[r2SCAN+rVV10] orthorhombic Ca₂SnO₄ (010)/tetragonal CuInSe₂ (101) interface: work of separation = 0.838 J/m², shortest distance across = 1.89 Å, interface dipole = -2.13 eV